Computed values

Formula; Space group; System; Theory; Remark; Result
Ca2NbN3; C2/c, no. 15; (20-1) face, N-terminated, with Ca2NbN beneath; r2SCAN; -; tensile surface stress averaged over directions 1.6 N/m
Y4Al2O9; P21/c; interstitial Y; DD-RSH-CAM; -; "transition level above valence band (+3/+2) 6.04 eV; transition level below conduction band (+3/+2) 1.67 eV; transition level above valence band (+2/+1) 6.17 eV; transition level below conduction band (+2/+1) 1.54 eV; transition level above valence band (+1/0) 6.47 eV; transition level below conduction band (+1/0) 1.23 eV"
AuAlSe2; Ibam; interstitial H; r²SCAN+rVV10 with HSE06 band edges; further charges may be stable; "zero phonon line (electron capture at charge +1) 1.12 eV; relaxation energy (electron capture at charge +1) 0.11 eV; emission peak if radiative (electron capture at charge +1) 1.01 eV; emission width at 300 K (electron capture at charge +1) 0.17 eV"
Fe5B2P; I4/mcm, no. 140; (101) face, Fe-terminated, with B beneath; r2SCAN; -; work function 4.4 eV
YPt2Si; Pnma, no. 62; (100) face, Y-terminated, with Si beneath; r2SCAN; -; work function 2.8 eV
In4Sn3O12; P1; (01-1) surface, ending in 2 O over O, O and O, from the bulk band edges; HSE06; -; ionization potential 8.1 eV
Y6GaTe5; C2/m, no. 12; (010) face, Te-terminated, with Te and 2 Y beneath; r²SCAN+rVV10; -; tensile surface stress averaged over directions 0.9 N/m
AgCuZnGeTe4; I-4, no. 82; (001) face, terminated by a half layer of AgCu, with 2 Te beneath; r²SCAN+rVV10; -; "mean surface energy 0.59 J/m²; mean tensile surface stress averaged over directions 0.2 N/m"
BeGeAsP; I212121; (001) surface, ending in half a plane of As over BeGe, from the bulk band edges; r2SCAN; -; ionization potential 5.5 eV
BaHgSe2; Pmc21, no. 26; -; r²SCAN+rVV10; -; "energy above hull 0.0 meV/atom; cohesive energy 3.46 eV/atom; density 6.64 g/cm³; formation energy with spin-orbit coupling -1.370 eV/atom"
Mg8Rh4B; Fd-3m, no. 227; neutral vacant boron site (VB), in the boron-rich limit; r2SCAN; -; formation energy 1.1 eV
orthorhombic vanadium pentoxide; Pmmn, no. 59; lithium interstitial (Li_i); HSE06; further charges may be stable; "transition level above valence band (+1/0) 2.68 eV; transition level below conduction band (+1/0) 0.58 eV"